DFT results

HfZrC (space group P3m1) by DFT (PBEsol) → D(E) averaged from about 0.2 eV below to about 0.2 eV above EF 0.652 states/eV per atom, Fermi velocity averaged over the Fermi surface 3.071 10⁵ m/s, Voigt–Reuss–Hill shear modulus 61.38 GPa, aggregate Young's modulus Y (VRH) 159.4 GPa, elastic stiffness c11 307.6 GPa, elastic stiffness c12 52.98 GPa
barium metatantalate (BaTa₂O₆) (space group P-31m) by r2SCAN meta-GGA → unit cell dimension a 5.361 Å, c-axis lattice parameter 5.674 Å, D_calc 6.999 g/cm3, mean nearest-neighbor separation 2.074 Å, shortest Ta–neighbor distance in the first coordination shell 1.992 Å, longest Ta bond length in the first coordination shell 1.992 Å; vs experiment: BaTa2O6 (hexagonal, P6/mmm): density = 7.65 g/cm³ (experimental density)
MoSiC₂ (space group P6₃mc) by PBEsol+DMFT → maximum dynamically screened moment of a d shell in the paramagnetic state 0.131 μ_B, instantaneous d-shell moment (maximum over sites) 1.744 μ_B, QP mass enhancement 1.117
Ti2W (space group I4/mmm), -3% biaxial strain in the (001) plane by DFT (PBEsol) → lowest zone-centre optic mode frequency (negative when imaginary) 182.3 cm-1
LiRu (space group P-6m2) by vdW-DF → ΔEf 0.10 eV atom⁻¹
Hf2N2Se (space group P-3m1) by PET-OMat-S (machine-learned potential) → relative energy vs. the P63/mmc polymorph 19.81 meV per atom
metallic rhodium (Rh) (space group R-3m) by PET-OMat-S (machine-learned potential) → lowest zone-centre optic mode frequency (negative when imaginary) 113.2 cm-1
ordered Sc₀.₅In₀.₅N (space group R3m), under uniaxial strain of +0.75% in the [0001] direction by rSCAN → calculated electronic band gap 1.56 eV
chalcopyrite zinc tin diarsenide (space group I-42d), +1% biaxial strain parallel to (001), zero out-of-plane strain by optPBE-vdW → strain energy 1.712 meV per atom, mean in-plane stress σ∥ (positive = tensile) 1.087 GPa
TiTa₃Si₂ (space group Fmm2), +0.5% isotropic strain within the (001) plane by r2SCAN meta-GGA → lowest zone-centre optic mode frequency (negative when imaginary) 113.5 cm-1
InGaTe3 (space group Cmc21), +3% uniaxial strain along [100] by r²SCAN+rVV10 → volume 32.4 Å^3/atom
rubidium azide (RbN₃) (space group R-3m), same cell size and shape as KN₃ by SCAN0 → calculated electronic band gap 6.32 eV
LaAg₃Si₂ (space group Cmmm), same cell size and shape as LaAg₃Al₂ by DFT (PBEsol) → electron-phonon resistivity at 300 K 29.9 uOhm cm
MgTi₂O₄ (space group Fd-3m), +3% isotropic strain within the (110) plane by r2SCAN meta-GGA → calculated electronic band gap 0.00 eV
chromium trifluoride (CrF₃) (space group R-3c) by CHGNet 0.3.0 (machine-learned potential) → volume 12.6 Å^3/atom
chalcopyrite copper gallium disulfide, +1.5% isotropic strain within the (001) plane by r2SCAN meta-GGA → calculated minimum direct band gap 1.188 eV; vs experiment: unstrained CuGaS2 (chalcopyrite, I-42d): band gap = 2.4 eV (direct)
V4Ir6AlIn (space group I4/mmm) by DFT (PBEsol) → D(E) averaged from about 0.4 eV below to about 0.4 eV above EF 0.833 states/eV per atom, Voigt–Reuss–Hill shear modulus 124.5 GPa, aggregate Young's modulus Y (VRH) 323.0 GPa, highest phonon frequency at q = 0 for the cell used in the calculation 315.0 cm-1, VRH Poisson's ratio 0.297, longitudinal wave velocity of the polycrystalline aggregate 5.397 km/s
Li₂GaBSe₄ (space group I-4) by DFT (PBEsol) → static dielectric constant κ 8.7
double perovskite K₂LiAlH₆, under 4.5 GPa by DFT (PBEsol) (remark: without LO-TO splitting) → maximum zone-center phonon frequency (no LO-TO splitting) 1579 cm-1
Ti₃MoRh₂ (space group P4/mmm) by DFT (PBEsol) → ΔEf -0.61 eV atom⁻¹
VMo (space group Cmmm) by r²SCAN-L → ΔEf -0.10 eV atom⁻¹
K₃RbBeP₂ (space group R3m) by DFT-LDA → ΔEf -0.40 eV atom⁻¹
Rb2LiIrBr6 (space group P-3m1) by HSE06 hybrid DFT → bulk modulus 10 GPa
Li₂TlBiBr₆ (space group R-3) by HSE06 hybrid DFT → volume 34.4 Å^3/atom